r2SCAN gives triclinic Mn4Al11 a bare Drude plasma energy of 2.45 eV, a lowest of the three principal unscreened plasma energies of 1.89 eV, a lowest plasmon energy of 17.99 eV, a solar energy absorption of an opaque layer of 47 %, a visible light transmission (VLT) through a 10 nm film of 19 % and a hyperbolic spectral bandwidth Δ(ħω) of 0.00 eV.

r2SCAN predicts that RbNaPuO3 [P2_1/m, monoclinic] has a calculated band gap E_g of 1.27 eV.

r2SCAN predicts that La2Y2In [R-3m] has an abs. cross section per particle volume (small sphere in water, 400–700 nm) of 17 μm²/μm³ and an abs. cross section per particle volume (small sphere in water, 700–1350 nm) of 4.4 μm²/μm³.

r2SCAN+rVV10 predicts that Ba2Au2Bi [Immm] has a bulk modulus of 45 GPa.

r2SCAN gives Pd2PtGa2 [Cmc2_1, orthorhombic] a hyperbolic spectral bandwidth Δ(ħω) of 0.00 eV and an interband ε_2 averaged over 800–2500 nm of 36.

r2SCAN+rVV10 gives Tl2ZnBr4 [P2_1/m, monoclinic] a formation energy relative to the convex hull of 0.0 meV/atom, an energy of cohesion of 2.76 eV atom⁻¹, a ρ of 5.95 g cm⁻³ and a SOC-corrected formation energy of -0.945 eV atom⁻¹.

r2SCAN+rVV10 predicts that AgCdInS3 [Cm, monoclinic] has a bulk modulus divided by modulus of rigidity of 4.50, a speed of longitudinal sound waves of 4.06 km/s, a transverse acoustic velocity of 1.68 km/s, an average speed of sound of 1.90 km/s, a θ_D of 195 K and a glass limit of κ_lat of 0.49 W/m-K.

r2SCAN gives Ca2Pd2In [C2/c, monoclinic] a 4d-projected electron count per Pd site in the occupied bands of 9.5, a Pd 4d-band center vs. E_F (occupied states) of -3.00 eV, a 5s-projected electron count per In site in the occupied bands of 1.5, an In 5s-band center vs. E_F (occupied states) of -5.61 eV, a 5p-projected electron count per In site in the occupied bands of 2.7 and an In 5p-band center vs. E_F (occupied states) of -2.19 eV.

r2SCAN predicts that CoNiIr2 [I-4m2, tetragonal] has a 3d-projected electron count per Co site in the occupied bands of 7.7, a Co 3d-band center vs. E_F (occupied states) of -2.67 eV, a 3d-projected electron count per Ni site in the occupied bands of 8.8, a Ni 3d-band center vs. E_F (occupied states) of -2.17 eV, a 5d-projected electron count per Ir site in the occupied bands of 7.9 and an Ir 5d-band center vs. E_F (occupied states) of -3.89 eV.

r2SCAN+rVV10 predicts that Ba2PtAu3Sb4 [P-4m2] has a principal component of the electric field gradient at the barium site of -1.16 ×10²¹ V/m², a η of the EFG at Ba of 0.49, a Ba quadrupolar coupling magnitude of 6.61 MHz and a highest zero-field quadrupole resonance frequency of the Ba nuclei of 3.43 MHz.

r2SCAN gives BaIrAl2 [R3m, rhombohedral] a heat of formation of -0.63 eV atom⁻¹.

r2SCAN gives GdPS4 [I4_1/acd, tetragonal] a calculated minimum direct band gap of 2.52 eV.

r2SCAN+rVV10 predicts that K3NbSe4 [Pnma, orthorhombic] has a band gap pressure coefficient of -25.0 meV/GPa, a calculated bandgap volume deformation potential α_V of 0.47 eV, a calculated a_V (lowest direct gap) of 0.47 eV and a bulk modulus (K) of 18.9 GPa.

r2SCAN gives HfTiIrCu [F-43m] a 3d-projected electron count per Cu site in the occupied bands of 9.7 and a Cu 3d-band center vs. E_F (occupied states) of -3.52 eV.

r2SCAN shifted to the HSE06 gap predicts that LiCa2NSe [P4/mmm, tetragonal] has a calculated absorption threshold measured from the band-gap energy of 0.08 eV, a photon energy hν at the 10 per micron onset of direct absorption of 3.52 eV, an α_dir(589 nm) of 1.6 per μm and an ideal solar cell efficiency for a 0.5 μm thick absorber with direct absorption only of 21.0 %.

r2SCAN predicts that La2Rh4Sn3Sb [P-4m2, tetragonal] has a 5p-projected electron count per Sb site in the occupied bands of 3.2 and a Sb 5p-band center vs. E_F (occupied states) of -3.81 eV.